amorphous-phase Ru50W50, melt-quenched
functional: PBEsol
remark: a learned potential made the glass
smallest distance between two ruthenium atoms: 2.41 angstrom
d_min(Ru–W): 2.36 angstrom
smallest distance between two tungsten atoms: 2.47 angstrom